First-principles data

Formula	Space group	Theory	Remark	VRH shear modulus G [GPa]	Young's modulus E in the Hill approximation [GPa]	Polycrystalline Poisson's ratio ν (Hill average)
ordered Ta0.25Nb0.75N	Pmm2	LDA	doubtful	251.5	611.8	0.216